First-principles data

When H2Se adsorbed on α-cristobalite SiO2(101) with 2.4 –OSi(CH3)3 and 2.4 –OH per nm² (coverage 0.61 × 10¹⁴ cm⁻², molecular state) is calculated with rev-vdW-DF2//r²SCAN+rVV10 (remark: not checked against measurements; one of several forms of this termination), the adsorption energy, negative when adsorption is favourable is -0.39 eV.
When interstitial Ta (Ta_i) in 2H-AlN (charge state +5, free-carrier scattering neglected, defect concentration 1 × 10²⁰ cm⁻³, directionally averaged) is calculated with PBEsol (partly with r²SCAN force constants) + T-matrix and Boltzmann transport (remark: the same calculation in r2SCAN missed its lab check on dopants that give free carriers; the defect's scattering is probably a little low), the κ_lat at 300 K with defect-induced IFC changes alone (defect mass set to zero) is 111 W/mK.
We ran rev-vdW-DF2 on the step in which adsorbed MoO2Br2 and adsorbed Al react to give adsorbed MoO2Br and adsorbed AlBr on Mo(321) (remark: the barrier may be too low, as DFT didn't follow the whole path) and found that its Mo-Br separation at the saddle point for the dissociating bond is 4.98 Å, its length of the forming Br-Al bond in the transition state is 2.42 Å, its rigid-slab imaginary frequency at the first-order saddle point, given as a positive number is 9 cm-1, its q_Bader(ads) at the TS is -1.64 e and its zero-point energy correction to the forward activation energy is -0.01 eV.
When the B–Si complex (B_Si–Si_i) in diamond cubic Si (charge 0, spin 1/2, about Cs symmetry, nucleus: Si with 1 B at 2.02 Å and 3 Si at 2.35 to 2.38 Å, 2.02 Å from the atom with the most spin) is calculated with PBEsol on HSE06 geometries (remark: this charge is never the stable one), the Voronoi atomic spin population ρ is 0.015 electrons.
We ran ωB97M-V//ωB97X-D3(BJ) on the gas-phase dissociation HfCl2(OMe)2⁺ → HfCl(OMe)2⁺ + Cl (remark: not checked against measurements) and found that its ΔE_diss(0 K) is 1.78 eV.
When the reaction Hf* + 4 Cl* + 2 CH3CN(g) → Hf vacancy + HfCl4(CH3CN)2(g) at a top Hf atom (originally bonded to 4 O and 3 Cl) on chlorinated monoclinic HfO2(-111), with 9.2 Cl per nm² (1.31 nm² cell) is calculated with ωB97M-V//r²SCAN+rVV10 (remark: not checked against measurements; includes the strain of a crowded layer; may include a rearrangement of the surface), the overall reaction energy, normalized per atom removed is 0.38 eV.
We ran DD-RSH-CAM on Zr on Sc's site in ScAl7N8 (space group Cm) (an ordered alloy) and found that its distance between Zr and its nearest neighbor N in the +1 charge state is 2.01 Å, its off-center distance of the Zr dopant, charge state +1 is 0.02 Å, its distance between Zr and its nearest neighbor N in the 0 charge state is 2.04 Å, its off-center distance of the Zr dopant, charge state 0 is 0.17 Å, its distance between Zr and its nearest neighbor N in the -1 charge state is 2.11 Å and its off-center distance of the Zr dopant, charge state -1 is 0.32 Å.
When interstitial Li (Li_i) in theta-Al2O3 (space group C2/m, #12) (most stable configuration on the diffusion path) is calculated with DFT (PBEsol) (remark: not checked against measurements), the P_min (q = +1, E_F at VBM), lowest principal value of the elastic dipole tensor P_ij (P > 0 for expansion) is 0.4 eV, the median eigenvalue of P_ij for q = +1 and E_F = E_v (positive = lattice expansion) is 6.7 eV and the elastic dipole tensor, max. principal value (q = +1, E_F at VBM, > 0 for expansion) is 12.8 eV.